DFT results

Formula & Symmetry & System & Method & Remark & (0/-) thermodynamic transition level above the valence band edge [eV] & Pressure coefficient of ε(0/-1) − E$_{V}$ [meV/GPa] & Pressure coefficient of the (0/-1) transition level relative to the conduction band, as depth below the CBM [meV/GPa] \\
\hline
cubic Sc2O3 & Ia-3 & F on O's site next to Zr on Sc's site, in its lowest form at each charge & DD-r2SCAN & not checked against measurements & 6.12 & 16 & -8 \\